We ran vdW-DF3-opt2 on a (11-20)-oriented film of Ag3Al (about 9 Å thick, with Au for the outermost Ag) and found that its mean density of states in a window of roughly ±0.2 eV centred on E_F is 0.309 states/eV per atom.

We ran r²SCAN+D3(BJ)-ATM on Rb2VCl4Br2 (No. 139) and found that its mean density of states in a window of roughly ±0.2 eV centred on E_F is 0.509 states/eV per atom, its spin polarisation in the vicinity of the Fermi level is 100 % and its largest local spin magnetic moment μ_spin is 1.076 μB.

We ran v2-sregTM on a (10-10) slab of Hf2Si (No. 189) (12.5 Å film) and found that its mean density of states in a window of roughly ±0.2 eV centred on E_F is 0.729 states/eV per atom.

When a (101) slab of PtPd2Al (No. 140) (4.4 Å film) is calculated with DFT (r2SCAN), the mean density of states in a window of roughly ±0.2 eV centred on E_F is 0.732 states/eV per atom.

We ran DFT (r2SCAN) on a (110) slab of Cs2NaTiBr6 (No. 225) (15.4 Å film) (remark: doubtful: the run may have ended in a false, metastable or unconverged electronic or spin state) and found that its mean density of states in a window of roughly ±0.2 eV centred on E_F is 0.352 states/eV per atom and its spin polarisation in the vicinity of the Fermi level is 100 %.

When a (100) film of Ca2Cu2Ga (about 8 Å thick, with Ba for the outermost Ca) is calculated with DFT (r2SCAN), the mean density of states in a window of roughly ±0.2 eV centred on E_F is 0.638 states/eV per atom.

When the (110) surface of PdAuAgCu (P4mm) (8.1 Å film) is calculated with DFT (LDA) (remark: doubtful), the mean density of states in a window of roughly ±0.2 eV centred on E_F is 0.404 states/eV per atom.

When a (10-11) slab of Sn4Bi2P (No. 166) (3.7 Å film) is calculated with DFT (r2SCAN), the mean density of states in a window of roughly ±0.2 eV centred on E_F is 0.426 states/eV per atom.

We ran hybrid DFT (HSE06) on a (010) slab of Ca2Ir2InSn3 (No. 8) (8.7 Å film) and found that its mean density of states in a window of roughly ±0.2 eV centred on E_F is 0.441 states/eV per atom.

When a (11-20) slab of Mg7In2 (No. 162) (8.3 Å film) is calculated with hybrid DFT (HSE06) (remark: doubtful: the cells may differ in a second way, such as a distortion that only some of them made, so their differences needn't come from the stated change), the mean density of states in a window of roughly ±0.2 eV centred on E_F is 0.282 states/eV per atom.

We ran optB88-vdW on a (101) slab of Hf4NbZn5 (No. 123) (13.0 Å film) and found that its mean density of states in a window of roughly ±0.2 eV centred on E_F is 0.782 states/eV per atom.

When the (11-20) surface of TiCo2Al2 (R3m) (5.5 Å film) is calculated with DFT (PBEsol) (remark: doubtful: the cells may differ in a second way, such as a distortion that only some of them made, so their differences needn't come from the stated change), the mean density of states in a window of roughly ±0.2 eV centred on E_F is 0.952 states/eV per atom, the spin polarisation in the vicinity of the Fermi level is -12.04 % and the largest local spin magnetic moment μ_spin is 0.925 μB.

When a (10-10) slab of ScZr8 (No. 191) (14.9 Å film) is calculated with DFT (PBEsol), the mean density of states in a window of roughly ±0.2 eV centred on E_F is 1.164 states/eV per atom.

We ran HSE12s on a (100) slab of HfFe4Ge2 (No. 136) (3.5 Å film) and found that its mean density of states in a window of roughly ±0.2 eV centred on E_F is 0.295 states/eV per atom, its spin polarisation in the vicinity of the Fermi level is -3.82 % and its largest local spin magnetic moment μ_spin is 3.254 μB.

When a (100) slab of La2Ni2Zn (No. 71) (8.6 Å film) is calculated with MS1, the mean density of states in a window of roughly ±0.2 eV centred on E_F is 0.918 states/eV per atom.

We ran DFT (PBEsol) on the (001) surface of Nb2Sn3 (Cmce) (10.6 Å film) and found that its mean density of states in a window of roughly ±0.2 eV centred on E_F is 0.684 states/eV per atom.

When a (010) slab of Sc6SbSe5 (No. 12) (11.6 Å film) is calculated with DFT (PBEsol), the mean density of states in a window of roughly ±0.2 eV centred on E_F is 0.553 states/eV per atom.

When a sheet of Ta2ReS5Se (Cm) (2 layers) is calculated with HISS+SOC, the mean density of states in a window of roughly ±0.2 eV centred on E_F is 0.298 states/eV per atom.

When the (11-20) surface of Pt2CuIn4 (R-3m) (8.6 Å film) is calculated with DFT (LDA), the mean density of states in a window of roughly ±0.2 eV centred on E_F is 0.431 states/eV per atom.

When a (11-20) slab of YNi4ZnSn2 (No. 166) (10.5 Å film) is calculated with DFT (r2SCAN), the mean density of states in a window of roughly ±0.2 eV centred on E_F is 0.595 states/eV per atom.

When a freestanding sheet of ordered Hf0.5Zr0.5VS4 (No. 12) (2 layers) is calculated with DFT (LDA), the mean density of states in a window of roughly ±0.2 eV centred on E_F is 0.381 states/eV per atom, the spin polarisation in the vicinity of the Fermi level is 87.29 % and the largest local spin magnetic moment μ_spin is 0.946 μB.

We ran hybrid DFT (HSE06) on a (110) slab of CoPtCu (No. 107) (11.3 Å film) and found that its mean density of states in a window of roughly ±0.2 eV centred on E_F is 0.281 states/eV per atom, its spin polarisation in the vicinity of the Fermi level is -25.35 % and its largest local spin magnetic moment μ_spin is 2.330 μB.

We ran DFT (PBEsol) on a (100) slab of YSc2ZrSb2 (No. 107) (8.3 Å film) and found that its mean density of states in a window of roughly ±0.2 eV centred on E_F is 1.240 states/eV per atom.

We ran HSEsol on a (10-10) slab of CrFe3Sb4 (No. 164) (10.2 Å film) and found that its mean density of states in a window of roughly ±0.2 eV centred on E_F is 0.324 states/eV per atom, its spin polarisation in the vicinity of the Fermi level is 22.99 % and its largest local spin magnetic moment μ_spin is 3.633 μB.